DFT results

With HISS, we obtain for a Si dangling bond (backed by two C and one N) near the interface of nitrided SiO2 on 4H-SiC(11-20) (0.6 Å into the 4H-SiC from interface 1, total charge 0, reaction: Si• + HCl → Si-Cl + H) (remark: one path at one site in one model; not checked against measurements) an energy of the transition state relative to the neutral dangling bond alone and HCl in the gas of 0.93 eV and a reaction energy from separated reactants to separated products of 0.04 eV.
Calculations on a near-interface Si dangling-bond defect backed by one Si and two O in SiO$_2$ on Si(001) (model 2) (0.9 Å into the amorphous SiO2 from interface 1, total charge 0, reaction: Si• + HCl → Si-Cl + H) with HISS (remark: one path at one site in one model; a route with other bond changes is lower; not checked against measurements) yield an energy of the transition state relative to the neutral dangling bond alone and HCl in the gas of 0.82 eV.